DFT results

transition-state theory on r2SCAN+rVV10 run on α-cristobalite SiO₂(101) with single silanols (one OH per surface Si) at 4.9 per nm², reaction O-Sb(OEt)2* + H2O → O-Sb(OH)(OEt)* + EtOH (co-reactant's ligand exchange; following O-H* + Sb(OEt)3 → O-Sb(OEt)2* + EtOH; the grafted Sb is bonded to one O of the surface), periodic surface cell, 1.63 nm² (remark: this method missed its lab check on barriers; the products lie above the transition state) finished: log10 r (r in s⁻¹ per free site), from the gas phase at 1 Torr and 100 °C = 0.1, log10 r (r in s⁻¹ per free site), from the gas phase at 1 Torr and 200 °C = 0.5, log10 r (r in s⁻¹ per free site), from the gas phase at 1 Torr and 300 °C = 0.7, log10 r (r in s⁻¹ per free site), from the gas phase at 1 Torr and 400 °C = 0.9, log10 k_ads→TS (k in s⁻¹) at 100 °C = 1.3, log10 k_ads→TS (k in s⁻¹) at 200 °C = 3.7